{"formula": "NiSi", "sg": "Pnma, #62", "case": "random distribution of interstitial carbon, concentration of 12.0 per 100 lattice sites, starting from the MLIP-selected site", "xc": "r²SCAN on PBEsol geometries", "remark": "the interstitials may not be on their most stable site; the lattice partly rebuilt itself on relaxing; a cell changed shape, which a film might not allow", "per-interstitial energy change if relaxed from the site found by a DFT search instead [eV]": 0.03}